Computed values

crystal; symmetry; case; functional; result
W₂InC; P6₃/mmc, #194; -; GGA-PBEsol; DOS within ~0.2 eV of EF 0.630 states/eV per atom
SrAuBi; P-6m2, #187; -; HSE; "DOS within ~0.2 eV of EF 0.169 states/eV per atom; mean carrier speed at the Fermi energy 4.355 10⁵ m/s"
Zr₂TaS₅Te; Cm, #8; +1% isotropic strain within the (001) plane; r2SCAN-L; DOS within ~0.2 eV of EF 0.407 states/eV per atom
NiSi; C2/m; -; GGA-PBEsol; DOS within ~0.2 eV of EF 0.320 states/eV per atom
Cu3Au-type PtNi₃; -; -; r²SCAN; "DOS within ~0.2 eV of EF 1.249 states/eV per atom; mean carrier speed at the Fermi energy 2.936 10⁵ m/s; spin polarisation of the electronic states near the Fermi level -75.04 %; maximum spin magnetic moment on a single atom 0.852 μ_B"
Ta₄Au; Fmmm, #69; +0.8% isotropic strain within the (001) plane; GGA-PBEsol; "DOS within ~0.2 eV of EF 0.949 states/eV per atom; strain energy per atom 1.093 meV per atom; ⟨σ∥⟩ (tension positive) 1.569 GPa"
Ti2AuAg; I4/mmm; -; LDA; "DOS within ~0.2 eV of EF 1.315 states/eV per atom; mean carrier speed at the Fermi energy 3.698 10⁵ m/s"
BaCuZn2; R3m; -; AM05; "DOS within ~0.2 eV of EF 0.586 states/eV per atom; mean carrier speed at the Fermi energy 5.345 10⁵ m/s; E − E(Cmcm) 5.98 meV per atom"